According to harmonic transition-state theory on optB88-vdW//rev-vdW-DF2, the reaction CH3NH2* → CH3* + NH2* on Si-terminated ZrSi2(021) (axes c < a < b) (remark: the same calculation in rev-vdW-DF2 missed its lab check on barriers) has a base-10 logarithm of the forward reaction rate constant in s⁻¹ at 200 °C of 0.3, a base-10 logarithm of the forward reaction rate constant in s⁻¹ at 300 °C of 2.8, a base-10 logarithm of the forward reaction rate constant in s⁻¹ at 400 °C of 4.6, a log10 of the reverse rate constant in s⁻¹ at 300 °C, per site at unit coverages of -13.4 and a log10 of the reaction probability per gas-surface collision at 300 °C of -5.0.

At the harmonic transition-state theory on r2SCAN+rVV10//rev-vdW-DF2 level, CHCHCHCCCHO* → CHCCCHO* + C2H2* on Mo(110) (remark: the same calculation in rev-vdW-DF2 missed its lab check on barriers) shows a base-10 logarithm of the forward reaction rate constant in s⁻¹ at 200 °C of 9.8, a base-10 logarithm of the forward reaction rate constant in s⁻¹ at 300 °C of 10.4, a base-10 logarithm of the forward reaction rate constant in s⁻¹ at 400 °C of 10.8 and a log10 of the reverse rate constant in s⁻¹ at 300 °C, per site at unit coverages of -0.2.